Computed values

When CuAlSnSe4 (tetragonal) is measured, the band gap is 1.9 eV. According to r²SCAN, CuAlSnSe4 (Imma) has a calculated maximum bandgap in the neighbourhood of the Fermi energy of 0.333 eV and a calculated ε(lowest unoccupied) − ε(highest occupied) of 0.333 eV.